According to DFT-PBE, MgRuO3 (magnesium ruthenium oxide) (space group No. 15) has a magnetic moment per atom of 0.40 μ_B/atom. At the DFT-PBEsol level, TiBiFe2O6 (space group R3) (+1.5% biaxial strain in the (0001) plane) shows a magnetic moment per atom of 0.01 μ_B/atom. At the DFT-PBEsol level, Co3NiSiPb (space group P3m1) (-1% uniaxial strain along [0001]) shows a magnetic moment per atom of 0.37 μ_B/atom. At the PBE+U level, Sr3VIr2O9 (strontium vanadium iridium oxide) (space group No. 194) shows a magnetic moment per atom of 0.07 μ_B/atom.